formula & case & functional & remark & result \\
\hline
a free-standing (100) film of 5 cation layers cut from non-polar orthorhombic (Pbcn) HfO2 & indexed on a 4.9 × 5.7 × 5.2 Å cell, bare & r2SCAN+rVV10 & not checked against measurements & effective co-ordination number of cation layer 1, counting inwards from each face and averaging the two 4.7; effective co-ordination number of cation layer 2, counting inwards from each face and averaging the two 5.9; effective co-ordination number of cation layer 3, counting inwards from each face and averaging the two 5.9 \\
freestanding Hf$_{0.5}$Zr$_{0.5}$O$_2$ membrane with (101) faces and 5 cation layers, derived from the tetragonal P42/nmc polymorph & indexed on a 3.6 × 3.6 × 5.2 Å cell, Hf and Zr in alternate planes, with 1 × (3 O replaced by 2 N) on each face per 45 Å² cell & r2SCAN+rVV10 & not checked against measurements; it may have no barrier to the lower form; only metastable & effective coordination number (ECoN) of cation layer 1 from the higher-vacuum-level surface 5.6; effective coordination number (ECoN) of cation layer 2 from the higher-vacuum-level surface 6.5; effective coordination number (ECoN) of cation layer 3 from the higher-vacuum-level surface 6.5; effective coordination number (ECoN) of cation layer 4 from the higher-vacuum-level surface 6.9; effective coordination number (ECoN) of cation layer 5 from the higher-vacuum-level surface 5.5 \\
isolated slab with 8 metal-atom layers built from bulk ferroelectric Pca21 ZrO$_2$ in the (011) orientation & polar axis along c, 3 HF adsorbed on each surface per 38 Å² cell & r2SCAN+rVV10 & not checked against measurements & effective coordination number (ECoN) of cation layer 1 from the positive polar face 6.2; effective coordination number (ECoN) of cation layer 2 from the positive polar face 6.8; effective coordination number (ECoN) of cation layer 3 from the positive polar face 6.5; effective coordination number (ECoN) of cation layer 4 from the positive polar face 6.5; effective coordination number (ECoN) of cation layer 5 from the positive polar face 6.4; effective coordination number (ECoN) of cation layer 6 from the positive polar face 6.5 \\